Calculated properties

Within harmonic transition-state theory on optB88-vdW//rev-vdW-DF2, the dissociation step *cyclo[C(CH2CH3)(SiCl)CHCHCHCH] → *C5H4Et + *SiCl on IrSi(011) (Si-terminated, axes b < a < c) (remark: the same calculation in rev-vdW-DF2 missed its lab check on barriers) is found to have a log10 of the forward rate constant in s⁻¹ at 200 °C of 6.9, a log10 of the forward rate constant in s⁻¹ at 300 °C of 8.0, a log10 of the forward rate constant in s⁻¹ at 400 °C of 8.7 and a log₁₀(k_−1/s⁻¹), reverse step, per site with θ = 1 for each reacting adsorbate, T = 300 °C of 7.8.
the reaction CH2C(O)CHNCH* + O* → CH2C(O)CHNC* + OH* on Cu(111) was studied in harmonic transition-state theory on rev-vdW-DF2 (remark: this method missed its lab check on barriers), where its log10(kf/s⁻¹) at 200 °C, per site at unit coverages equals 10.6, its log10(kf/s⁻¹) at 300 °C, per site at unit coverages equals 11.0, its log10(kf/s⁻¹) at 400 °C, per site at unit coverages equals 11.3 and its log₁₀(k_−1/s⁻¹), reverse step, per site with θ = 1 for each reacting adsorbate, T = 300 °C equals 6.7.
Within harmonic transition-state theory on optB88-vdW//rev-vdW-DF2, the reaction RuCp2* + O* → Ru(Cp)* + cyclo[CH(O)CHCHCHCH]* on Ru(0001) precovered with 5.0 O per nm² (periodic surface cell of 1.59 square nanometres) (remark: the same calculation in rev-vdW-DF2 missed its lab check on clean surfaces' barriers; a lower path, on which other bonds change too, may exist; the barrier may be too low, as DFT didn't follow the whole path; only an estimate, as no saddle converged; may be too fast, as any rise to the separated fragments isn't counted) is found to have a log10(kf/s⁻¹) at 200 °C, per site at unit coverages of -6.5, a log10(kf/s⁻¹) at 300 °C, per site at unit coverages of -3.1 and a log10(kf/s⁻¹) at 400 °C, per site at unit coverages of -0.7.
the reaction MoCp2Cl2* + SiH3* → MoCp2Cl* + SiH3Cl* on Mo(110) was studied in harmonic transition-state theory on optB88-vdW//rev-vdW-DF2 (remark: the same calculation in rev-vdW-DF2 missed its lab check on barriers; the barrier may be far too high, as the path may not begin at the reactant's lowest pose; only an estimate, as no saddle converged), where its log10(kf/s⁻¹) at 200 °C, per site at unit coverages equals -5.4, its log10(kf/s⁻¹) at 300 °C, per site at unit coverages equals -2.1, its log10(kf/s⁻¹) at 400 °C, per site at unit coverages equals 0.3 and its log₁₀(k_−1/s⁻¹), reverse step, per site with θ = 1 for each reacting adsorbate, T = 300 °C equals -20.2.
Within harmonic transition-state theory on r²SCAN+rVV10//rev-vdW-DF2, *Al(C2H5)2 + *TiCl4 → *Al(C2H5)2Cl + *TiCl3 on Al-terminated Al3Ti(110) (remark: the same calculation in rev-vdW-DF2 missed its lab check on barriers; may include the slab's own magnetism) is found to have a log10(kf/s⁻¹) at 200 °C, per site at unit coverages of 7.1, a log10(kf/s⁻¹) at 300 °C, per site at unit coverages of 8.1, a log10(kf/s⁻¹) at 400 °C, per site at unit coverages of 8.8 and a log₁₀(k_−1/s⁻¹), reverse step, per site with θ = 1 for each reacting adsorbate, T = 300 °C of 10.2.
the step in which adsorbed CH2CC(O)CCHCHC and adsorbed O react to give adsorbed CHCC(O)CCHCHC and adsorbed OH on Ir(111) was studied in harmonic transition-state theory on r²SCAN+rVV10//rev-vdW-DF2 (remark: the same calculation in rev-vdW-DF2 missed its lab check on barriers; close to its periodic image, so may depend on the cell's size; a much lower path may exist), where its log10(kf/s⁻¹) at 200 °C, per site at unit coverages equals -1.0, its log10(kf/s⁻¹) at 300 °C, per site at unit coverages equals 1.5, its log10(kf/s⁻¹) at 400 °C, per site at unit coverages equals 3.3 and its log₁₀(k_−1/s⁻¹), reverse step, per site with θ = 1 for each reacting adsorbate, T = 300 °C equals 1.4.
Within harmonic transition-state theory on RPBE//rev-vdW-DF2, the reaction AlH2Cl* → AlH2* + Cl* on Al/Ir-terminated IrAl(110) (remark: a bond is so stretched that an adsorbate may be little more than its pieces) is found to have a log10 of the forward rate constant in s⁻¹ at 200 °C of 0.9, a log10 of the forward rate constant in s⁻¹ at 300 °C of 2.9, a log10 of the forward rate constant in s⁻¹ at 400 °C of 4.3 and a log₁₀(k_−1/s⁻¹), reverse step, per site with θ = 1 for each reacting adsorbate, T = 300 °C of 11.9.
Within harmonic transition-state theory on optB88-vdW//rev-vdW-DF2, the reaction NH2NH* → NH2* + NH* on Mo/N-terminated β-Mo2N(001) (remark: the same calculation in rev-vdW-DF2 missed its lab check on barriers) is found to have a log10 of the forward rate constant in s⁻¹ at 200 °C of 8.6, a log10 of the forward rate constant in s⁻¹ at 300 °C of 9.4, a log10 of the forward rate constant in s⁻¹ at 400 °C of 10.1 and a log₁₀(k_−1/s⁻¹), reverse step, per site with θ = 1 for each reacting adsorbate, T = 300 °C of -8.0.
Within harmonic transition-state theory on r²SCAN+rVV10//rev-vdW-DF2, Ta(NH3)I3* → Ta(NH2)(HI)I2* on the N-terminated ε-TaN(10-11) surface (remark: the same calculation in rev-vdW-DF2 missed its lab check on barriers; only an estimate, as no saddle converged) is found to have a log10 of the forward rate constant in s⁻¹ at 200 °C of -11.0, a log10 of the forward rate constant in s⁻¹ at 300 °C of -6.6, a log10 of the forward rate constant in s⁻¹ at 400 °C of -3.6 and a log₁₀ of the backward rate constant kb (s⁻¹) at 300 °C of 6.0.
Within harmonic transition-state theory on RPBE//rev-vdW-DF2, the reaction SiH2Cl2* → SiH2Cl* + Cl* on Co/Si-terminated CoSi(100) precovered with 8.5 Cl per nm² (1.17 nm² cell) (remark: the surface itself rearranges; it may split as it lands; the layer rearranges into a higher form than its reference, and a lower one may exist; the reactant is unbound in this method, so this means little) is found to have a log10 of the forward rate constant in s⁻¹ at 200 °C of -34.7, a log10 of the forward rate constant in s⁻¹ at 300 °C of -26.9 and a log10 of the forward rate constant in s⁻¹ at 400 °C of -21.4.
the cleavage of adsorbed SiH2Cl2 into adsorbed SiHCl2 and one H adatom on the Si-terminated (021) face of TiSi2 in the C49 structure (lattice constants ordered a < c < b) was studied in harmonic transition-state theory on r²SCAN+rVV10//rev-vdW-DF2 (remark: the same calculation in rev-vdW-DF2 missed its lab check on barriers; no saddle was found on the path), where its log10 of the forward rate constant in s⁻¹ at 200 °C equals 12.1, its log10 of the forward rate constant in s⁻¹ at 300 °C equals 12.2, its log10 of the forward rate constant in s⁻¹ at 400 °C equals 12.3, its log₁₀(k_−1/s⁻¹), reverse step, per site with θ = 1 for each reacting adsorbate, T = 300 °C equals 2.8 and its log10 of the fraction of gas-phase collisions with the surface that lead to reaction at 300 °C equals -0.9.
CHCHCHCH* dissociation to CHCHCCH* + H* over the hexagonal MoSi2(10-11) surface with Si termination was studied in harmonic transition-state theory on r²SCAN+rVV10//rev-vdW-DF2 (remark: the same calculation in rev-vdW-DF2 missed its lab check on barriers), where its log10 of the forward rate constant in s⁻¹ at 200 °C equals 6.3, its log10 of the forward rate constant in s⁻¹ at 300 °C equals 7.6, its log10 of the forward rate constant in s⁻¹ at 400 °C equals 8.4 and its log₁₀(k_−1/s⁻¹), reverse step, per site with θ = 1 for each reacting adsorbate, T = 300 °C equals 2.6.
Within harmonic transition-state theory on optB88-vdW//rev-vdW-DF2, loss of one O atom from adsorbed WOI2 to the surface, forming WI2* and O*, on Si-terminated WSi2(112) in the tetragonal phase (remark: the same calculation in rev-vdW-DF2 missed its lab check on barriers; the surface itself rearranges; the saddle has no imaginary mode on a rigid slab; the barrier may be too low, as DFT didn't follow the whole path) is found to have a log10 of the forward rate constant in s⁻¹ at 200 °C of 6.7, a log10 of the forward rate constant in s⁻¹ at 300 °C of 7.7, a log10 of the forward rate constant in s⁻¹ at 400 °C of 8.5 and a log₁₀(k_−1/s⁻¹), reverse step, per site with θ = 1 for each reacting adsorbate, T = 300 °C of 3.9.
SiH3N(C(CH3)(NCH3))(CH3)* → SiH2N(C(CH3)(NCH3))(CH3)* + H* on the Ru/Si-terminated (110) surface of CsCl-type RuSi was studied in harmonic transition-state theory on optB88-vdW//rev-vdW-DF2 (remark: the same calculation in rev-vdW-DF2 missed its lab check on barriers; it probably has a faster way to split; no saddle was found on the path), where its log10 of the forward rate constant in s⁻¹ at 200 °C equals 8.1, its log10 of the forward rate constant in s⁻¹ at 300 °C equals 8.9, its log10 of the forward rate constant in s⁻¹ at 400 °C equals 9.6, its log₁₀(k_−1/s⁻¹), reverse step, per site with θ = 1 for each reacting adsorbate, T = 300 °C equals 6.6 and its log10 of the fraction of gas-phase collisions with the surface that lead to reaction at 300 °C equals 0.0.
decomposition of adsorbed Ti(HCl)(NH)Cl to adsorbed Ti(NH)Cl and adsorbed HCl on N/Ti-terminated TiN(100) was studied in harmonic transition-state theory on optB88-vdW//rev-vdW-DF2 (remark: the same calculation in rev-vdW-DF2 missed its lab check on barriers; freeing the products takes more than this barrier; a reactant or product has no intact minimum), where its log10 of the forward rate constant in s⁻¹ at 200 °C equals 12.2, its log10 of the forward rate constant in s⁻¹ at 300 °C equals 12.2 and its log10 of the forward rate constant in s⁻¹ at 400 °C equals 12.3.
the step in which adsorbed WO2Cl2 and adsorbed H react to give adsorbed WO2Cl and adsorbed HCl on W(110) was studied in harmonic transition-state theory on r²SCAN+rVV10//rev-vdW-DF2 (remark: the same calculation in rev-vdW-DF2 missed its lab check on barriers; a pose with a barely broken bond is lower; probably too high; no saddle, and the path may rise further), where its log10(kf/s⁻¹) at 200 °C, per site at unit coverages equals -10.1, its log10(kf/s⁻¹) at 300 °C, per site at unit coverages equals -5.7 and its log10(kf/s⁻¹) at 400 °C, per site at unit coverages equals -2.6.
the reaction NbH3(Cp)* → NbH3* + (Cp)* on Si-terminated NbSi2(10-12) was studied in harmonic transition-state theory on r²SCAN+rVV10//rev-vdW-DF2 (remark: the same calculation in rev-vdW-DF2 missed its lab check on barriers; the surface itself rearranges; only an estimate, as no saddle converged), where its log10 of the forward rate constant in s⁻¹ at 200 °C equals -20.1, its log10 of the forward rate constant in s⁻¹ at 300 °C equals -14.2, its log10 of the forward rate constant in s⁻¹ at 400 °C equals -10.1 and its log₁₀(k_−1/s⁻¹), reverse step, per site with θ = 1 for each reacting adsorbate, T = 300 °C equals -0.2.
Within harmonic transition-state theory on optB88-vdW//rev-vdW-DF2, CHCHCHCHCHC dissociation into CHCHCHC and C2H2 on the Al-terminated (110) surface of γ-TiAl (remark: the same calculation in rev-vdW-DF2 missed its lab check on barriers) is found to have a log10 of the forward rate constant in s⁻¹ at 200 °C of 4.4, a log10 of the forward rate constant in s⁻¹ at 300 °C of 6.0, a log10 of the forward rate constant in s⁻¹ at 400 °C of 7.2 and a log₁₀(k_−1/s⁻¹), reverse step, per site with θ = 1 for each reacting adsorbate, T = 300 °C of -0.4.
HCHO* dissociation into HCO* + H* on ScSi(010) (Sc/Si termination, c < a < b setting) was studied in harmonic transition-state theory on rev-vdW-DF2 (remark: this method missed its lab check on barriers), where its log10 of the forward rate constant in s⁻¹ at 200 °C equals 4.9, its log10 of the forward rate constant in s⁻¹ at 300 °C equals 6.4, its log10 of the forward rate constant in s⁻¹ at 400 °C equals 7.4 and its log10 of the fraction of gas-phase collisions with the surface that lead to reaction at 300 °C equals 0.0.
the surface reaction CH3C(CH2)N_ads → CH3C(CH)N_ads + H_ads on single-crystal Ni(111) was studied in harmonic transition-state theory on RPBE//rev-vdW-DF2, where its log10 of the forward rate constant in s⁻¹ at 200 °C equals 7.6, its log10 of the forward rate constant in s⁻¹ at 300 °C equals 8.6, its log10 of the forward rate constant in s⁻¹ at 400 °C equals 9.3 and its log₁₀(k_−1/s⁻¹), reverse step, per site with θ = 1 for each reacting adsorbate, T = 300 °C equals 8.4.
Within harmonic transition-state theory on RPBE//rev-vdW-DF2, CH3N_ads → CH2N_ads + H_ads on silicon-terminated CoSi2(111) is found to have a log10 of the forward rate constant in s⁻¹ at 200 °C of 5.1, a log10 of the forward rate constant in s⁻¹ at 300 °C of 6.3, a log10 of the forward rate constant in s⁻¹ at 400 °C of 7.2 and a log₁₀(k_−1/s⁻¹), reverse step, per site with θ = 1 for each reacting adsorbate, T = 300 °C of 4.8.
Within harmonic transition-state theory on RPBE//rev-vdW-DF2, the reaction AlH2(iPr-amd)* → AlH2* + iPr-amd* on Al/Co-terminated CoAl(110) (iPr-amd: N,N'-diisopropylacetamidinate) (remark: only an estimate, as no saddle converged; further bonds break past the saddle) is found to have a log10 of the forward rate constant in s⁻¹ at 200 °C of -24.8, a log10 of the forward rate constant in s⁻¹ at 300 °C of -18.2, a log10 of the forward rate constant in s⁻¹ at 400 °C of -13.5, a log₁₀(k_−1/s⁻¹), reverse step, per site with θ = 1 for each reacting adsorbate, T = 300 °C of 3.3 and a log10 of the fraction of gas-phase collisions with the surface that lead to reaction at 300 °C of -14.8.
the reaction C2H6* → C2H5* + H* on Si-terminated ZrSi2(021) (axes c < a < b) was studied in harmonic transition-state theory on r²SCAN+rVV10//rev-vdW-DF2 (remark: the same calculation in rev-vdW-DF2 missed its lab check on barriers; the barrier may be too low, as DFT didn't follow the whole path), where its log10 of the forward rate constant in s⁻¹ at 200 °C equals -1.1, its log10 of the forward rate constant in s⁻¹ at 300 °C equals 1.0, its log10 of the forward rate constant in s⁻¹ at 400 °C equals 2.4, its log₁₀(k_−1/s⁻¹), reverse step, per site with θ = 1 for each reacting adsorbate, T = 300 °C equals -6.0 and its log10 of the fraction of gas-phase collisions with the surface that lead to reaction at 300 °C equals -11.2.
Within harmonic transition-state theory on optB88-vdW//rev-vdW-DF2, the decomposition of chemisorbed or physisorbed CH3CNCH3 to surface-bound CH3NCCH2 and H on Al/Ni-terminated NiAl(110) (remark: the same calculation in rev-vdW-DF2 missed its lab check on barriers) is found to have a log10 of the forward rate constant in s⁻¹ at 200 °C of 2.4, a log10 of the forward rate constant in s⁻¹ at 300 °C of 4.2, a log10 of the forward rate constant in s⁻¹ at 400 °C of 5.4 and a log₁₀(k_−1/s⁻¹), reverse step, per site with θ = 1 for each reacting adsorbate, T = 300 °C of 5.6.